compound; system; functional; remark; dopant or impurity segregation energy, bulk Ir substitutional site as zero (negative if trapped) [eV]
P at the Ir Σ3 (112)[1-10] symmetric tilt GB (fcc); one Ir atom replaced by solute per 0.72 nm² of GB, 3.7 Å from the boundary plane; r2SCAN meta-GGA; this method missed its lab check; -0.25